Simulation summary

compound; case; theory; remark; result
AlH(CH3)2* → Al(CH3)2* + H* over Al-terminated Al3Ti(110) in the presence of 3.6 CH3CH(CH3)O per nm²; 1.4 nm² cell; rev-vdW-DF2; "the layer rearranges into a higher form than its reference, and a lower one may exist; the barrier may be too low, as DFT didn't follow the whole path"; "Al–H distance in the transition state, breaking bond 3.01 Å; TS imaginary mode frequency with a frozen slab (absolute value) 258 cm⁻¹; E_ZPE(TS) − E_ZPE(IS) -0.09 eV"
reaction AlH3(N(CH3)3)* → AlH2(N(CH3)3)* + H* on Al/Co-terminated CoAl(110) precovered with 3.3 PF3 per nm²; 0.91 nm² cell; rev-vdW-DF2; -; "Al–H distance in the transition state, breaking bond 2.25 Å; TS imaginary mode frequency with a frozen slab (absolute value) 344 cm⁻¹; q_Bader(ads) at the TS 0.45 e; E_ZPE(TS) − E_ZPE(IS) -0.04 eV"